Q: What does r²SCAN give for BaLaLuO2 [Pmmn] (2 + 2 superlattice)?
A: The mean bond length at the Lu site for 4-fold coordination is 2.216 Å.